At the r2SCAN meta-GGA level, Br_O in rhombohedral barium titanium oxide (No. 160) (remark: this charge state isn't settled) shows a nearest-neighbor Br-Ti distance (charge state 0) of 2.39 Å and a Br dopant offset from the lattice site at q = 0 of 0.04 Å.